Simulation summary

| Compound | Space group | Method | Heat of formation [eV per atom] |
|---|---|---|---|
| Ag₂PdHf₂ | I4/mmm | r2SCAN | -0.2 |